[HSE06 hybrid DFT] monoclinic In₃Ga₄AlAs₈ (Pm), -1% isotropic strain within the (010) plane: computed E_gap = 0.81 eV
[HSE06+BSE] monoclinic Nb₂O₅ (C2/m), +3.38% shear, axes [100] and [010]: ground-state direct-exciton binding energy = 0.656 eV, lowest dipole-allowed exciton energy = 3.594 eV, refractive index at 589 nm including excitonic effects = 2.208; vs experiment: unstrained Nb2O5 (B, C2/c): refractive index 2.64 (at 632.8 nm)
[HSE06 hybrid DFT] monoclinic Sr₅N₂Se₂ (C2/m), pressure: 8 GPa: computed E_gap = 1.80 eV
[DFT (PBEsol)] tetragonal MnNiGa₂ (P4/mmm), using the MnPdGa₂ cell parameters: avg. NN distance r_NN = 2.602 angstrom, average distance from the Ni site to its 12 nearest neighbors = 2.643 angstrom